Simulation summary

Crystal  Case  Method  Remark  Initial-state Zn 1s core-level shift (CLS) from the mean Zn binding energy in the defect-free film [eV]  Initial-state ΔBE(Zn 1s) vs. the same atom without the defect [eV]
amorphous InGaZnO_x (In/Ga/Zn molar ratio 4/2/3)  Zn atom (bonded to 4 O; 3.79 Å from the defect) at interstitial H (charge +1; as a hydroxyl; nearest metals Zn at 2.4 Å, Zn at 2.5 Å, Zn at 2.6 Å, In at 2.8 Å and In at 3.6 Å)  r²SCAN  not checked against measurements; a learned potential made the glass; includes a lasting rearrangement of the glass; without the cell's charged background, about 0.2 eV higher per unit of positive charge; with the core hole its sign may differ  0.19  -0.12
amorphous InGaZnO4 with a low mass density of 5.24 g cm⁻³  Zn atom (with a share of the trapped electrons; neighbours O at 1.92, 1.94 and 2.02 Å; nearest metal In at 2.64 Å; 1.94 Å from the defect) at an O vacancy holding one H (charge -1; as H on metal; the missing O was bonded to 1 In, 1 Ga and 1 Zn; nearest metals In at 1.5 Å, Ga at 1.7 Å, Zn at 1.9 Å, Zn at 3.4 Å and Zn at 3.4 Å)  r²SCAN  not checked against measurements; a learned potential made the glass; metals trap two of the electrons, and in HSE06 such forms are almost never as stable as charge +1; without the cell's charged background, about 0.2 eV higher per unit of positive charge; with the core hole its sign may differ  0.54  0.83
amorphous InGaZnO_x (In/Ga/Zn molar ratio 5/1/3)  Zn atom (bonded to 5 O; to 4 O without the defect; 2.12 Å from the defect) at an O vacancy (charge +2; the missing O was bonded to 3 In and 1 Zn; nearest metals Zn at 2.1 Å, In at 2.5 Å, In at 2.8 Å, In at 2.9 Å and Zn at 3.2 Å)  r²SCAN  not checked against measurements; a learned potential made the glass; includes a lasting rearrangement of the glass; without the cell's charged background, about 0.2 eV higher per unit of positive charge; with the core hole its sign may differ  -0.17  -0.30
amorphous indium-zinc oxide (1:3 In:Zn)  Zn atom (bonded to 3 O; to 4 O without the defect; 2.29 Å from the defect) at an O vacancy (charge 0; the missing O was bonded to 4 Zn; nearest metals Zn at 1.5 Å, Zn at 1.9 Å, Zn at 2.2 Å, Zn at 2.3 Å and Zn at 3.3 Å)  r²SCAN  not checked against measurements; a learned potential made the glass; includes a lasting rearrangement of the glass; with the core hole its sign may differ  0.62  0.76